According to r²SCAN, He_i in Zr6ON2 (space group Pnnm, orthorhombic) has a binding energy of one added He atom of -2.26 eV, a volume that one added He atom takes up of 3.4 Å³ and a change of the cell's net moment with one He atom added of 0.00 μB.
At the r²SCAN level, He_i in Th2Y5Ce2NaN10 (space group P3m1, trigonal) shows a binding energy of one added He atom of -0.51 eV, a volume that one added He atom takes up of 2.7 Å³ and a change of the cell's net moment with one He atom added of 0.00 μB.
According to r²SCAN, He_i in Zr6Ni7Ga16 intermetallic (space group Fm-3m, cubic) (remark: in a cell of 29 atoms) has a binding energy of one added He atom of -1.21 eV and a volume that one added He atom takes up of 6.4 Å³.
According to r²SCAN, He_i in Eu3ClF6 (space group P6_3/m, hexagonal) has a binding energy of one added He atom of -0.07 eV, a volume that one added He atom takes up of 1.8 Å³ and a change of the cell's net moment with one He atom added of 0.00 μB.
At the r²SCAN level, He_i in B2 AlPd (space group Pm-3m, cubic) (remark: in a cell of 16 atoms) shows a binding energy of one added He atom of -4.12 eV and a volume that one added He atom takes up of 11.8 Å³.
At the r²SCAN level, He_i in Lu2OsAl3 intermetallic (space group P6_3/mmc, hexagonal) (remark: in a cell of 12 atoms) shows a binding energy of one added He atom of -2.22 eV and a volume that one added He atom takes up of 6.3 Å³.
According to r²SCAN, He_i in Pa2Sc6C7 (protactinium scandium carbide) (space group C2/m, monoclinic) has a binding energy of one added He atom of -0.41 eV, a volume that one added He atom takes up of 4.7 Å³ and a change of the cell's net moment with one He atom added of 4.33 μB.
At the r²SCAN level, interstitial He in NaLaVO4 (space group P4/nmm) shows a binding energy of one added He atom of -0.55 eV, a volume that one added He atom takes up of 3.1 Å³ and a change of the cell's net moment with one He atom added of 0.00 μB.
According to r²SCAN, He_i in NaIrSi2 (sodium iridium silicide) (space group Cmcm, orthorhombic) (remark: in a cell of 16 atoms) has a binding energy of one added He atom of -0.96 eV and a volume that one added He atom takes up of 17.5 Å³.
At the r²SCAN level, He_i in Ca2Pd5O12 (calcium palladium oxide) (space group P-1, triclinic) (remark: in a cell of 19 atoms) shows a binding energy of one added He atom of -0.33 eV and a volume that one added He atom takes up of 4.1 Å³.
According to r²SCAN, He_i in Sc3HfN (scandium hafnium nitride) (space group P3m1, trigonal) has a binding energy of one added He atom of -1.77 eV, a volume that one added He atom takes up of 2.8 Å³ and a change of the cell's net moment with one He atom added of 1.69 μB.
At the r²SCAN level, He_i in NaTaS2 (sodium tantalum sulfide) (space group P-6m2, hexagonal) shows a binding energy of one added He atom of -0.60 eV, a volume that one added He atom takes up of 3.3 Å³ and a change of the cell's net moment with one He atom added of 0.00 μB.
According to r²SCAN, interstitial He in Hf10C9 (space group P-1) has a binding energy of one added He atom of -2.74 eV, a volume that one added He atom takes up of 3.5 Å³ and a change of the cell's net moment with one He atom added of 0.00 μB.
At the r²SCAN level, He_i in W2Cs3Si2N8 (space group I-42d, tetragonal) shows a binding energy of one added He atom of 0.02 eV, a volume that one added He atom takes up of 0.5 Å³ and a change of the cell's net moment with one He atom added of 3.43 μB.
At the r²SCAN level, He_i in NaThPd6 intermetallic (space group P4/mmm, tetragonal) shows a binding energy of one added He atom of -2.09 eV, a volume that one added He atom takes up of 9.1 Å³ and a change of the cell's net moment with one He atom added of 0.00 μB.
At the r²SCAN level, He_i in Sc6Ta2C7 (scandium tantalum carbide) (space group Fm-3m, cubic) shows a binding energy of one added He atom of -0.66 eV, a volume that one added He atom takes up of 1.8 Å³ and a change of the cell's net moment with one He atom added of -0.79 μB.
At the r²SCAN level, He_i in Nb4MoO13 (niobium molybdenum oxide) (space group Pmm2, orthorhombic) shows a binding energy of one added He atom of 0.69 eV, a volume that one added He atom takes up of 3.1 Å³ and a change of the cell's net moment with one He atom added of 0.00 μB.
According to r²SCAN, He_i in Zr8C7 (zirconium carbide) (space group Fm-3m, cubic) has a binding energy of one added He atom of -2.51 eV, a volume that one added He atom takes up of 2.2 Å³ and a change of the cell's net moment with one He atom added of 0.00 μB.
At the r²SCAN level, interstitial He in V3S4 (space group P63/m) shows a binding energy of one added He atom of -0.02 eV, a volume that one added He atom takes up of 0.7 Å³ and a change of the cell's net moment with one He atom added of 0.00 μB.
At the r²SCAN level, interstitial He in NaTaN2 (space group Pna21) shows a binding energy of one added He atom of -0.65 eV, a volume that one added He atom takes up of 4.9 Å³ and a change of the cell's net moment with one He atom added of 0.00 μB.
According to r²SCAN, interstitial He in Lu4Al2C5 (space group P2/m) (remark: in a cell of 44 atoms) has a binding energy of one added He atom of -0.94 eV and a volume that one added He atom takes up of 0.3 Å³.
At the r²SCAN level, interstitial He in Ti2Pt3AuAl14 (space group Amm2) (remark: in a cell of 20 atoms) shows a binding energy of one added He atom of -1.26 eV and a volume that one added He atom takes up of 3.6 Å³.
At the r²SCAN level, He_i in Th3Pt4 intermetallic (space group R-3, rhombohedral) (remark: in a cell of 14 atoms) shows a binding energy of one added He atom of -2.03 eV and a volume that one added He atom takes up of 13.9 Å³.
According to r²SCAN, He_i in CaTaN2 (calcium tantalum nitride) (space group Fd-3m, cubic) has a binding energy of one added He atom of -2.13 eV, a volume that one added He atom takes up of 3.7 Å³ and a change of the cell's net moment with one He atom added of 0.00 μB.
According to r²SCAN, interstitial He in tetragonal LaVO4 (space group I41/amd) has a binding energy of one added He atom of -0.67 eV, a volume that one added He atom takes up of 2.3 Å³ and a change of the cell's net moment with one He atom added of 0.00 μB.
According to r²SCAN, He_i in Ba4Sc2Hf2O11 (barium scandium hafnium oxide) (space group P4/mmm, tetragonal) has a binding energy of one added He atom of -0.40 eV, a volume that one added He atom takes up of 2.3 Å³ and a change of the cell's net moment with one He atom added of 0.00 μB.
At the r²SCAN level, He_i in Zr2Y2Ba3Si16N28 (space group Pm, monoclinic) shows a binding energy of one added He atom of -0.08 eV, a volume that one added He atom takes up of 0.3 Å³ and a change of the cell's net moment with one He atom added of 0.00 μB.
According to r²SCAN, He_i in Zr11C8 (zirconium carbide) (space group C2/m, monoclinic) has a binding energy of one added He atom of -0.61 eV, a volume that one added He atom takes up of 1.9 Å³ and a change of the cell's net moment with one He atom added of -0.07 μB.
According to r²SCAN, He_i in BiVO4 (bismuth vanadium oxide) (space group P-4, tetragonal) has a binding energy of one added He atom of -0.51 eV, a volume that one added He atom takes up of 16.9 Å³ and a change of the cell's net moment with one He atom added of 0.00 μB.
At the r²SCAN level, He_i in Hf10Ga7 intermetallic (space group P-31m, trigonal) (remark: in a cell of 17 atoms) shows a binding energy of one added He atom of -1.76 eV and a volume that one added He atom takes up of 4.4 Å³.
According to r²SCAN, He_i in Sc3HfN4 (scandium hafnium nitride) (space group Cmmm, orthorhombic) has a binding energy of one added He atom of -3.41 eV, a volume that one added He atom takes up of 5.0 Å³ and a change of the cell's net moment with one He atom added of 0.00 μB.
According to r²SCAN, He_i in Na3VO4 (sodium vanadium oxide) (space group Pmn2_1, orthorhombic) (remark: in a cell of 16 atoms) has a binding energy of one added He atom of -0.26 eV and a volume that one added He atom takes up of 3.1 Å³.